Calculations on alpha-MgH2(110) surface with r2SCAN yield an E_vac − E_VBM of 6.2 eV.
With r2SCAN, we obtain for Ta3Ru5B2 (space group P4/mbm) an elongation ratio of the Wulff shape of 1.04, an equilibrium crystal shape (ECS) flatness of 1, a percentage of total facet area from the dominant form in the equilibrium morphology of 34 %, a weighted surface energy γ̄ (Wulff shape) of 3.137 J/m^2, a 5 nm particle formation energy of -0.261 eV per atom and a sphericity of the equilibrium crystal shape of 0.97.
Calculations on an O-on-Mg antisite defect in Mg5ZnO6 (space group C2/m) with the study of a defect in DD-RSH-CAM (on r2SCAN's structures) yield a DD-RSH-CAM depth of the defect's deepest level from the nearer band edge of 3.21 eV.
Calculations on Ta3Ni (space group P42/n) with r2SCAN yield an average volume per atom of 16 Å³ per atom.
With r2SCAN, we obtain for the (21-34) surface of KNaCl2 (space group R-3m) a surface energy σ of 0.2 J/m^2.
With r2SCAN+rVV10, we obtain for Sr3Ge2O7 (space group P-1) a shear modulus of 22 GPa and an elastic modulus of 58 GPa.
Calculations on KLiO (space group I4/mmm) with r2SCAN+rVV10 yield a calculated density of 1.77 g/cm^3, a formation energy with respect to competing phases of 114 meV per atom and a cohesive energy of 3.29 eV per atom.
With PBEsol, we obtain for Ni6SiB2 (space group Immm) a shear modulus of 87 GPa and an elastic modulus of 234 GPa.